Calculated properties

- gas-phase reaction Ir(EtCp)(cod) + HF → IrF(cod) + EtCpH, cod: 1,5-cyclooctadiene: transition-state theory on r²SCAN-D4//PBE0-D3(BJ) (remark: not checked against measurements; the saddle lies below the separated products; the barrier from the reactants' complex may be much higher) log10 k_eff (s⁻¹) per molecule at 100 Pa co-reactant pressure and 200 °C -7.8, log10 k_eff (s⁻¹) per molecule at 100 Pa co-reactant pressure and 300 °C -4.7, log10 k_eff (s⁻¹) per molecule at 100 Pa co-reactant pressure and 400 °C -2.5
- CH2/Mo(110), clean surface, non-dissociative adsorption, θ = 0.89 nm⁻²: r²SCAN+rVV10 net atoms-in-molecules (Bader) charge on the adsorbate -0.86 e, ΔWF on adsorption -0.21 eV, absolute net spin population of the adsorbate from Hirshfeld analysis 0.00 μ_B
- Si-terminated C54-TiSi2(111) surface with adsorbed cyclo[CH(SiI2)CHCHCHCH]: rev-vdW-DF2 (remark: this method missed its lab check) formation energy w.r.t. HI(g) + SiH4(g) + CH4(g) + H2(g) 3.12 eV
- amorphous SiO2 with 4.1 OH/nm², reaction Ru(tmm)(CO)3 → Ru(tmm)(CO)2* + CO (Ru(tmm)(CO)3 = tricarbonyl(trimethylenemethane)ruthenium) at a full inhibitor layer of CF3COOH (bound by CF3COOH + OH* → C2O2F3* + H2O; 3.4 per nm²), less one molecule per cell,, in-plane cell area 1.45 nm², pressure of the gas 10 Pa: transition-state theory on ωB97M-V//r²SCAN+rVV10 (remark: not checked against measurements; an unconfirmed saddle; one patch of a glass that a learned potential made; the slab has a lower form; with estimated vibrations) log10 of the net rate per site in s⁻¹ at 150 °C, for this reaction in the absence of competing ones -15.1, log10 of the net rate per site in s⁻¹ at 250 °C, for this reaction in the absence of competing ones -12.5, log10 of the net rate per site in s⁻¹ at 350 °C, for this reaction in the absence of competing ones -10.8
- c-boron nitride, interstitial Na: DD-RSH-CAM (remark: the carriers may be the host's own; a lower state may be missing; this method missed its lab check on levels) zero-phonon line for hole capture in charge state 0 5.27 eV, E_rel (h⁺ capture at q = 0) 1.64 eV, average phonon energy ⟨ħω⟩ for hole trapping at a defect of charge 0 84 meV, lower-bound estimate of the Huang–Rhys parameter S for hole trapping in charge state 0 19.4, ΔE_b (classical, nonradiative hole capture, q = 0) 2.01 eV, emission peak energy for radiative hole capture in charge state 0 3.63 eV
- Ta(NMe2)5 adsorbed on Si(100)-(2×1), with one NH2 and one H on each dimer, and every NH2 on the same side of the row, non-dissociative adsorption, θ = 0.85 nm⁻²: rev-vdW-DF2//r²SCAN+rVV10 (remark: not checked against measurements) adsorption energy, negative when adsorption is favourable -0.62 eV
- low-density amorphous InGaZnO4 (5.24 g/cm³), In atom (neighbours O at 2.10, 2.10, 2.11 and 2.15 Å; H at 1.85 Å; nearest metal Zn at 3.25 Å; 1.85 Å from the defect) at interstitial H (charge -1; as H on metal; nearest metals In at 1.9 Å, In at 2.1 Å, Ga at 3.1 Å, Zn at 3.3 Å and Zn at 3.5 Å): r²SCAN ΔSCF (remark: not checked against measurements; a learned potential made the glass; usually not the lowest form at this charge; without the cell's charged background, about 0.2 eV higher per unit of positive charge) In 3d core-level shift (CLS) from the mean In binding energy in the pristine film -0.43 eV
- Ni(CO)4/NiAl(110) with mixed Al/Ni termination: detailed balance with unit sticking on optB88-vdW//rev-vdW-DF2 (remark: the same calculation in rev-vdW-DF2 missed its lab check on binding energies) log10(k_d/s⁻¹) for desorption at 200 °C 11.4, log10(k_d/s⁻¹) for desorption at 300 °C 12.3, log10(k_d/s⁻¹) for desorption at 400 °C 13.0
- dissociation of adsorbed WI4 into WI3* and I* on Si-terminated t-WSi2(112) (tetragonal): optB88-vdW//rev-vdW-DF2 (remark: the same calculation in rev-vdW-DF2 missed its lab check; the surface itself rearranges) reaction barrier measured from the adsorbed reactant 0.04 eV
- a Ge dangling bond (backed by two Si and one Ge) near the interface of SiO2 on relaxed Si0.75Ge0.25(001), 0.9 Å into the Si0.75Ge0.25 from interface 1, total charge 0, reaction: Ge• + H2 → Ge-H + H: RPBE + transition-state theory with a kT/h prefactor (remark: one path at one site in one model; the released atom ends up bonded, not free; an end point may not be fully relaxed; the same calculation in HSE06 missed its lab check) order of magnitude, log10(k/s⁻¹), of the forward rate with zero-point vibrational energy correction at 125 °C -1.8, order of magnitude, log10(k/s⁻¹), of the forward rate with zero-point vibrational energy correction at 400 °C 4.4, base-10 logarithm of the reverse rate constant (s⁻¹) including zero-point energy at 125 °C 9.0, base-10 logarithm of the reverse rate constant (s⁻¹) including zero-point energy at 400 °C 10.8
- surface-bound CH3CC on IrSi (011) in the b < a < c axis setting, Si-terminated: rev-vdW-DF2 (remark: this method missed its lab check) E_f (vs. CH4(g), H2(g)) 3.51 eV
- lutetium-doped Hf0.5Zr0.5O2 in the polar Pca2_1 phase, Lu on 6.25% of cation sites with compensating V_O on 1.56% of O sites, one Hf15Zr15Lu2O63 quasi-random supercell as a single-domain (111) film, equibiaxial strain of +2%, Voigt axes set with 1 on the long axis and 3 on the polarization vector counted from the fluorite structure: PBEsol (remark: not checked against measurements) elastic modulus C44 73 GPa, elastic modulus C55 57 GPa, elastic modulus C66 95 GPa
- the reaction SiN(CH3)2* → N(CH3)2* + Si* on Si-terminated CoSi2(111): harmonic transition-state theory on optB88-vdW//rev-vdW-DF2 (remark: the same calculation in rev-vdW-DF2 missed its lab check on barriers; the saddle has no imaginary mode on a rigid slab) log10 k_f(200 °C) in s⁻¹ 8.6, log10 k_f(300 °C) in s⁻¹ 9.3, log10 k_f(400 °C) in s⁻¹ 9.8, log10 k_b (s⁻¹ per site, unit coverages) at 300 °C 10.8
- one Mo atom on free-standing monolayer 1H-WSe2 with two neighbouring Se vacancies in the upper face: rev-vdW-DF2 on r²SCAN+rVV10 geometries (remark: the same calculation in r2SCAN+rVV10 missed its lab check) E_bind at the most favourable binding site, free-atom reference, positive when bound 4.90 eV, most favorable site energy, adatom on the perfect sheet as reference -4.07 eV
- interstitial C near the interface of SiO2 with the polar 4H-SiC faces, (0001) and (000-1), 2.1 Å into the amorphous SiO2 from interface 1, the Si face, (0001), of 4H-SiC against SiO2, bonded to 1 O at charge +2, bonded to 1 H + 1 O + 1 Si at charge -1, Fermi level at the VBM of 4H-SiC, against graphite: r2SCAN (remark: one site in one model; the defect moves or rebonds away from this site; its depth differs with its charge; not checked against measurements) E_form(q = +2) 1.60 eV
- otherwise H-passivated Si(001)-2×1 surface, reaction Ge2H6(g) → GeH3* + GeH3* (dissociative adsorption; GeH3 goes to the Si atom and GeH3 to the Ge atom) at the two atoms of one dimer (bare Si and bare Ge), 2.36 nm² surface cell: r²SCAN+rVV10 (remark: not checked against measurements) ΔE_ads before reaction (negative if bound) -0.55 eV, reaction energy relative to the separated reactants, product at the best site found -2.43 eV
- c-boron phosphide, interstitial Cr, neutral charge state, defect density 1×10²⁰ cm⁻³: PBEsol (partly with r²SCAN force constants) + T-matrix and Boltzmann transport (remark: the same calculation in r2SCAN missed its lab check; from a small supercell, whose images affect the defect strongly) mean defect-induced phonon scattering rate at 1.5 THz 0.14 ns⁻¹, mean defect-induced phonon scattering rate at 2 THz 0.45 ns⁻¹, mean defect-induced phonon scattering rate at 3 THz 2.5 ns⁻¹, mean defect-induced phonon scattering rate at 4 THz 9.5 ns⁻¹, mean defect-induced phonon scattering rate at 6 THz 130 ns⁻¹, mean defect-induced phonon scattering rate at 8 THz 200 ns⁻¹
- NMe3 adsorbed on bare Cu2O(111), non-dissociative adsorption, θ = 0.81 nm⁻²: ωB97M-V//r²SCAN+rVV10 adsorption energy, negative when adsorption is favourable -2.00 eV
- amorphous Al2O3 with 7.2 OH/nm², reaction O-H* + Ru(tmm)(CO)3 → O-Ru(CO)3(tmm·H)* (Ru(tmm)(CO)3 = tricarbonyl(trimethylenemethane)ruthenium), 1.11 nm² supercell: rev-vdW-DF2//r²SCAN+rVV10 (remark: not checked against measurements; one patch of a glass that a learned potential made; the slab has a lower form) adsorbed-product state energy with respect to the isolated reactants -0.29 eV
- wurtzite Al0.67Sc0.33N with In on 16.7% of the cation sites, stress-free, one quasi-random Al24Sc16In8N48 cell: HSE06 on r²SCAN+rVV10 geometries (remark: this method missed its lab check) computed band-gap energy (counting any defect levels) 3.89 eV
- bare Ru(0001), reaction Ru(dmpd)2 → C14H21Ru* + H* (by C-H scission; Ru(dmpd)2 = bis(2,4-dimethylpentadienyl)ruthenium) at a full inhibitor layer of acetic acid (bound by AcOH → C2H3O2* + ½ H2; 7.6 per nm²), 1.57 nm² cell: optB88-vdW//r²SCAN+rVV10 (remark: not checked against measurements; from a constrained structure, not a true saddle; the inhibitors move aside, over an unknown barrier) TS energy relative to separated reactants 4.10 eV, activation barrier from the adsorbed state 4.76 eV, inhibitor-induced shift in transition-state energy (inhibited minus uninhibited surface, each at its best site) 6.70 eV
- reaction AlCpI2* → AlI2* + (Cp)* on Al-terminated θ-CuAl2(001): r²SCAN+rVV10//rev-vdW-DF2 (remark: the same calculation in rev-vdW-DF2 missed its lab check; an adsorbate has partly split) reaction barrier measured from the adsorbed reactant 0.53 eV
- amorphous HfO2 with 6.7 OH groups/nm², surface O atom (bonded to 3 Hf; 3.9 Å below the adsorbate-free surface's top heavy atom) beside intact adsorbed Zr(NMe2)4, coverage 0.84 × 10¹⁴ cm⁻²: r²SCAN ΔSCF on r²SCAN+rVV10 geometries (remark: its lab check passed, but had no case like this; one small patch, and a learned potential made the glass; at best metastable, as a reacted form is lower; a bond of the surface opens) O 1s XPS peak position on a binding-energy scale zeroed at the adsorbate-free surface's vacuum level and calibrated with one measured line 534.25 eV, XPS chemical shift of O 1s from the substrate component -0.09 eV, O 1s initial-state shift vs. the substrate line -0.14 eV, final-state component of the O 1s CLS (referenced to the substrate line) 0.05 eV
- anatase TiO2 with 1 In for Ti and 1 interstitial Li in 8 formula units, lowest arrangement found, stress-free, space group Cm: r²SCAN+rVV10 (remark: not checked against measurements) ECoN(In) 5.9, maximum deviation of indium from its ideal crystallographic position 0.00 angstrom, maximum deviation of oxygen from its ideal crystallographic position 0.22 angstrom, mean bond distance around Li 1.945 angstrom, shortest Li bond length 1.916 angstrom, ECoN(Li) 4.5
- AbA BaB stacking configuration of the H-MoSTe-on-WSe2 bilayer (S-Mo-Te, S facing WSe2), anion positions in capital letters, lowest plane first, strained to remove the lattice mismatch: LDA (remark: not checked against measurements) E_v vs. top-surface vacuum level -3.860 eV, CB edge position vs. top vacuum level -3.545 eV
- dissociation of SiI4* into SiI3* and I* on the Si-terminated TiSi(210) surface (lattice parameters b < c < a): harmonic transition-state theory on rev-vdW-DF2 (remark: this method missed its lab check on barriers; it probably has a faster way to split) common logarithm of the reaction probability per molecule striking the surface from the gas at 300 °C 0.0
- trimethylchlorosilane adsorbed on clean In0.5Ga0.5As(110), non-dissociative adsorption, θ = 0.69 nm⁻²: HSE06-D3//r²SCAN+rVV10 (remark: the same calculation in r2SCAN+rVV10 missed its lab check; the alloy is an ordered stand-in) adsorption energy, negative when adsorption is favourable -0.83 eV
- GaAl7N8 [Cm], interstitial Ru, an ordered alloy: r²SCAN with HSE06 band edges (remark: a lower state may be missing) q_max (stable charge states) 3 e, lowest stable charge state -2 e
- (111)-oriented TiN terminated by a full monolayer of NH instead of the next plane of nitrogen, RuO4 adsorbed, 0.93 nm² supercell: transition-state theory on optB88-vdW//r²SCAN+rVV10 (remark: not checked against measurements; a structure isn't fully relaxed; includes a rearrangement of the surface) Arrhenius activation energy of molecular desorption at 250 °C 2.35 eV, log10(k_des/s⁻¹) for molecular desorption at 150 °C -11.6, log10(k_des/s⁻¹) for molecular desorption at 250 °C -6.2, log10(k_des/s⁻¹) for molecular desorption at 350 °C -2.6, log10(k_des/s⁻¹) for molecular desorption at 450 °C 0.0
- bare (10-10) surface of wurtzite ZnO, reaction Hf(NMe2)4 → Hf(NMe2)3* + NMe2* (dissociative adsorption), 1.34 nm² surface cell: HSE06-D3(BJ)//r²SCAN+rVV10 (remark: r2SCAN+rVV10 missed its lab check on barriers; a higher saddle may lie on the way; crowded by its periodic images; the saddle covers only a later part of the step) activation energy from the adsorbed state 0.15 eV, transition state energy with respect to the isolated reactants -3.71 eV, activation energy of the reverse reaction 0.11 eV
- 4H-SiC [P63mc], Ga on Si's site next to interstitial C, 4H polytype, charge +1, Cs symmetry, local vibrational mode: the only one, mainly a stretch of C-C: HSE06 at r²SCAN's lattice mode frequency (harmonic) 1927 cm^-1
- the aqueous oxidation of the Ge-Sn bond of GeH3-SnH3 (a cluster model of GeSn) by H2O2, 3 further explicit waters, etchant at 1 mol/L, one-step oxidation: ωB97M-V/C-PCM//B3LYP-D4 (remark: this method missed its lab check; the change with temperature is unreliable) log10 of the reaction rate per bond in 1/s from the Eyring equation at 80 °C with 1 M etchant -12.1